Computed values

α-cristobalite SiO2(101) at a hydroxyl coverage of 4.9 nm⁻² (one OH per silanol Si), reaction O-H* + BH3 → O-BH2* + H2 (first ligand exchange), 1.63 nm² supercell by r²SCAN+rVV10 (remark: not checked against measurements) -> adsorption energy before reaction (negative if bound) -0.90 eV, reaction energy (from the separated reactants to the separated products) -1.35 eV, reaction energy (from the separated reactants to the adsorbed products, before desorption) -1.42 eV, desorption energy of the gaseous product 0.08 eV